PBEsol ΔSCF on r²SCAN+rVV10 geometries run on clean monoclinic HfO₂(1̄11) slab, surface O atom (bonded to 2 Hf, and to Ga of the adsorbate; level with the adsorbate-free surface's top heavy atom) beside intact adsorbed GaMe3, coverage 0.76 per nm² (remark: its lab check passed, but had no case like this) finished: core-level O 1s binding energy (from the vacuum level of the adsorbate-free surface, calibrated to one measured line) = 535.08 eV, core-level O 1s binding-energy shift (relative to the substrate's own line) = -0.57 eV
PBEsol ΔSCF on r²SCAN+rVV10 geometries run on OH-terminated amorphous Al₂O₃ (7.2 OH nm⁻²), O atom (bonded to C, and to Al of the surface) of intact adsorbed butanal, coverage 0.90 per nm² (remark: one small patch, and a learned potential made the glass; the surface is metastable, as it has a lower form; less sure, as electrons probably drifted into a level that the hole pulls down) finished: core-level O 1s binding energy (from the vacuum level of the adsorbate-free surface, calibrated to one measured line) = 538.67 eV, core-level O 1s binding-energy shift (relative to the substrate's own line) = 2.63 eV